First-principles data

RbAuTe2 (space group P4/mbm) was studied in r2SCAN+rVV10, where its ΔHf equals -0.6 eV per atom.
Within DFT-r2SCAN, SrPd4B (space group Pnma) is found to have a cell volume per atom of 17 A^3/atom.
Sc2Co (space group I4/mcm) was studied in DFT-r2SCAN, where its highest magnetic moment on any atom equals 0.87 μ_B, its μ_0M_s equals 0.00 T, its magnitude of the spin polarization at the Fermi level equals 0.0 % and its energy gain of the FM state over the most stable alternative spin configuration equals -17 meV per magnetic atom.
Within DFT-r2SCAN, AgZn2AlO4 (space group I-42m) is found to have a calculated Eg^dir of 1.21 eV.
Within PBEsol, harmonic, LiNiAl2 (space group Fm-3m) (element: Li) is found to have a softest optical mode frequency at q = 0 in GGA-PBEsol (negative if unstable) of 221 1/cm, a highest Γ-point phonon frequency without LO-TO splitting (PBEsol) of 486 1/cm, a lowest phonon frequency at cell-doubling q-points (PBEsol, negative if imaginary) of 137 1/cm, a PBEsol frequency of the most unstable phonon mode (negative, or 0 if no mode is unstable) of 0 1/cm, an upper edge of the PBEsol phonon spectrum of 511 1/cm and a PBEsol mean phonon frequency ⟨ω⟩ of 288 1/cm.
Within isotropic Eliashberg theory in PBEsol, hexagonal ReB2 is found to have a superconducting transition temperature from isotropic Eliashberg theory of 0.0 K.
NaAlSe2 (space group Fdd2) was studied in r2SCAN+rVV10, where its ΔHf equals -1.2 eV per atom.
Within DFT-r2SCAN, LiMgCoAl3 (space group P3m1) is found to have a ΔHf of -0.1 eV per atom.
Within DFT-r2SCAN, ThCoH3 (space group Pm-3m) is found to have a ΔHf of -0.3 eV per atom.
Within DFT-r2SCAN, Zn2GeO4 (space group P4122) is found to have a density ρ of 6.11 g/cm³, an E_compound − E_competing phases of -29 meV per atom and a cohesive energy (E_coh) of 4.35 eV per atom. Experimentally, Zn2GeO4 (hexagonal, R-3) has a density of 4.82 g/cm³.
Within DFT-r2SCAN, BaSrGeO4 (space group Pnma) is found to have a CBM effective mass of 0.42 m0.
Tm2AlB6 (space group Pbam) was studied in DFT-r2SCAN (remark: 4f moments left out), where its magnetic moment per atom equals 0.0 μ_B/atom.